Within DFT-LDA, Ag2HgGeSe2Te2 [C2] is found to have a calculated gap between the highest occupied and lowest unoccupied levels of 0.031 eV.
Within HSE06 hybrid DFT, trigonal CsCaInBr₆ [P312, #149] is found to have a length of lattice vector a of 7.318 Å, a c-axis length of 8.107 Å, a volumetric mass density of 3.389 g/cm3, an avg. NN distance r_NN of 2.831 Å and a shortest nearest-neighbor distance of 2.700 Å.
Within r2SCAN meta-GGA, the (110) surface of RbTlO [C2/m] (10.6 Å film) is found to have an IP of 2.96 eV.
Within OFR2, the tetragonal Ti₄Al₅(110) surface [I4/mmm, #139] (12.2 Å thick layer) (remark: doubtful: it includes the strain energy of another functional's geometry) is found to have a surface energy per unit area of 1.95 J m-2.
monoclinic Sr₄SeSI₄ [C2/m, #12] was studied in r2SCAN+D3(BJ), where its S–neighbour distance averaged over the 6 closest atoms equals 3.099 Å and its Se–neighbour distance averaged over the 6 closest atoms equals 3.146 Å.
Within r2SCAN meta-GGA, the trigonal PdNi₂(101̄0) surface [P3̄m1, #164] (4.5 Å thick layer) is found to have a surface energy per unit area of 1.92 J m-2.
Within DFT (PBEsol), the tetragonal In₃BiTe₄(100) surface [I4/mmm, #139] (12.5 Å thick layer) (remark: doubtful) is found to have a density of states N(E) averaged over approximately E_F ± 0.2 eV of 0.458 states/eV per atom.
the orthorhombic SrMgPtGa₂(100) surface [Imm2, #44] (4.4 Å thick layer) was studied in HSE06 hybrid DFT, where its calculated energy gap equals 0.00 eV.